compound & symmetry & functional & plasma frequency [eV] & rms Fermi velocity [×10⁵ m/s] & resistivity times mean free path [×10⁻¹⁶ Ω m²] & lowest plasma frequency [eV] & highest plasma frequency [eV] & resistivity times mean free path along best axis [×10⁻¹⁶ Ω m²] \\
\hline
Ti2TaNb5 & I4/mmm & DFT (r2SCAN) & 5.66 & 4.15 & 7.00 & 5.15 & 6.55 & 5.06 \\
monoclinic Y$_4$PtSe$_2$S & P2/m, monoclinic & DFT (r2SCAN) & 2.68 & 3.67 & 26.8 & 2.45 & 3.07 & 21.2 \\
ScRhP & P-62m & DFT (r2SCAN) & 2.87 & 2.85 & 18.8 & 2.14 & 3.96 & 11.9 \\
tetragonal Cr$_3$Ni$_{12}$Cu & P4/mmm, tetragonal & DFT (r2SCAN) & 3.31 & 2.15 & 12.0 & 1.78 & 3.85 & 9.28 \\
monoclinic Y$_8$As$_4$Se$_3$ & C2/m, monoclinic & r2SCAN+rVV10 & 3.01 & 4.37 & 26.7 & 2.82 & 3.16 & 24.2 \\
tetragonal TiMnPd$_{14}$ & P4/mmm, tetragonal & DFT (r2SCAN) & 4.26 & 3.56 & 11.7 & 3.83 & 4.46 & 11.0 \\
orthorhombic YScS & Pmmn, orthorhombic & DFT (r2SCAN) & 2.76 & 3.34 & 22.9 & 1.93 & 3.31 & 16.7 \\
tetragonal Mn$_2$Pd$_9$Bi & P4/mmm, tetragonal & DFT (r2SCAN) & 3.55 & 3.53 & 16.4 & 3.40 & 3.62 & 15.7 \\
orthorhombic NaLi$_4$F$_6$ & Cmcm, orthorhombic & DFT (r2SCAN) & 0.98 & 0.80 & 48.5 & 0.32 & 1.22 & 32.7 \\
orthorhombic Li$_2$InSn & Pmmn, orthorhombic & DFT (r2SCAN) & 5.89 & 10.9 & 16.6 & 4.61 & 7.54 & 11.5 \\
orthorhombic Y$_3$SbTe$_2$ & Immm, orthorhombic & r2SCAN+rVV10 & 4.70 & 7.22 & 16.8 & 4.32 & 5.07 & 15.2 \\
monoclinic CaSb$_3$ & C2/m, monoclinic & r2SCAN+rVV10 & 2.48 & 6.23 & 52.5 & 1.40 & 3.04 & 35.9 \\
Sc4RhTe & Pnma & DFT (r2SCAN) & 1.68 & 1.83 & 35.4 & 1.03 & 2.51 & 17.1 \\
monoclinic Fe$_2$Ni$_3$Pt & C2/m, monoclinic & DFT (r2SCAN) & 5.20 & 4.24 & 11.8 & 5.11 & 5.30 & 11.1 \\
tetragonal SmMn$_4$Co$_8$ & I4/mmm, tetragonal & DFT (r2SCAN) & 2.97 & 2.82 & 20.6 & 2.81 & 3.25 & 16.3 \\
monoclinic Y$_2$Ga$_2$Ge & C2/m, monoclinic & DFT (r2SCAN) & 2.96 & 4.10 & 24.8 & 2.65 & 3.31 & 20.1 \\
orthorhombic Bi$_2$InS$_4$ & Pbam, orthorhombic & DFT (r2SCAN) & 2.65 & 3.99 & 29.9 & 2.33 & 2.87 & 24.9 \\
monoclinic Ba$_5$Zn$_5$Ga$_2$ & C2/m, monoclinic & DFT (r2SCAN) & 1.98 & 2.81 & 37.9 & 1.57 & 2.29 & 27.8 \\
tetragonal Cr$_2$FeB$_2$ & P4/mbm, tetragonal & DFT (r2SCAN) & 2.99 & 2.47 & 14.4 & 2.83 & 3.06 & 14.3 \\
tetragonal V$_2$MoCo & P4/mmm, tetragonal & DFT (r2SCAN) & 4.65 & 4.06 & 11.1 & 4.51 & 4.92 & 9.92 \\
Ti6RuSi2 & P-62m & DFT (r2SCAN) & 2.78 & 2.19 & 15.5 & 1.81 & 4.08 & 7.98 \\
La8PdAu2 & C2/m & DFT (r2SCAN) & 2.37 & 2.84 & 26.5 & 2.09 & 2.50 & 24.5 \\
tetragonal NbNi$_6$Te$_2$ & I4mm, tetragonal & DFT (r2SCAN) & 2.94 & 2.95 & 18.9 & 1.94 & 3.33 & 14.9 \\
orthorhombic CuAlTiS$_4$ & Imma, orthorhombic & DFT (r2SCAN) & 0.39 & 1.98 & 690 & 0.32 & 0.45 & 528 \\
La8Al3Ge9 & C2/m & DFT (r2SCAN) & 2.42 & 3.76 & 35.2 & 1.83 & 3.11 & 23.3 \\
monoclinic Au$_2$InTe$_3$ & Cc, monoclinic & r2SCAN+rVV10 & 2.85 & 5.13 & 33.0 & 2.53 & 3.27 & 24.9 \\
monoclinic CaFeAl$_{11}$ & C2/m, monoclinic & DFT (r2SCAN) & 4.08 & 5.14 & 17.1 & 3.07 & 4.50 & 14.2 \\
tetragonal MoCrSi$_4$ & P4/mmm, tetragonal & DFT (r2SCAN) & 1.85 & 5.26 & 77.4 & 1.66 & 2.19 & 54.0 \\
Ti2CoGe2 & C2/m & DFT (r2SCAN) & 2.67 & 2.42 & 18.4 & 2.00 & 2.96 & 14.5 \\
monoclinic Ba$_2$Zn$_2$In & C2/m, monoclinic & DFT (r2SCAN) & 2.30 & 2.97 & 30.2 & 2.14 & 2.40 & 27.3 \\
tetragonal La$_2$NiZn$_7$ & P$\bar{4}$m2, tetragonal & DFT (r2SCAN) & 4.16 & 4.31 & 13.0 & 3.22 & 4.56 & 10.8 \\
hexagonal LaRh$_3$Pd$_2$ & P6/mmm, hexagonal & DFT (r2SCAN) & 4.62 & 4.27 & 10.7 & 4.23 & 4.81 & 10.5 \\